Simulation summary

According to r²SCAN, In$_{2}$Te [P$\bar{3}$m1] has a density of states within about 0.2 eV of the Fermi energy of 0.282 states/eV per atom and an average v$_{F}$ of 7.753 10⁵ m/s.
According to MGGAC, the (100) surface of SrNiSi3 [I4mm] (12.4 Å film) has an E$_{vac}$ − E$_{F}$ of 3.75 eV.